DFT results

DD-PBE0 on HSE06 geometries run on monoclinic HfO2 in P21/c, No. 14, Hf-site Os (OsHf), charge -1, spin 1/2, about C1 symmetry, nucleus: O with 1 Os at 2.01 Å and 2 Hf at 2.03 to 2.07 Å, 2.01 Å from the atom with the most spin finished: isotropic ¹⁷O HFCC = -1.67 MHz, uniaxial hyperfine constant b of the oxygen-17 nucleus (A∥ = a + 2b) = -5.27 MHz, ¹⁷O C_Q = -3.38 MHz, ∫(ρ↑ − ρ↓) dV over the atom's Voronoi cell = 0.031 electrons
PBEsol on HSE06 geometries run on monoclinic ZrO2 in P21/c, Ga on Zr's site next to Sc on Zr's site, charge -1, spin 1/2, about C1 symmetry, nucleus: O with 1 Ga at 1.92 Å and 2 Zr at 2.03 to 2.15 Å, 2.73 Å from the atom with the most spin (remark: this charge is never the stable one) finished: isotropic ¹⁷O HFCC = -3.71 MHz, uniaxial hyperfine constant b of the oxygen-17 nucleus (A∥ = a + 2b) = -8.26 MHz, ¹⁷O C_Q = -1.84 MHz, ∫(ρ↑ − ρ↓) dV over the atom's Voronoi cell = 0.051 electrons
PBEsol on HSE06 geometries run on alpha-Al2O3 in R-3c, Y on Al's site next to Y on Al's site, charge +2, spin 1, about C1 symmetry, nucleus: O with 3 Al at 1.85 to 1.90 Å and 1 Y at 2.15 Å, 2.28 Å from the atom with the most spin finished: isotropic ¹⁷O HFCC = -10.4 MHz, uniaxial hyperfine constant b of the oxygen-17 nucleus (A∥ = a + 2b) = -13.5 MHz, ¹⁷O C_Q = -1.76 MHz, ∫(ρ↑ − ρ↓) dV over the atom's Voronoi cell = 0.163 electrons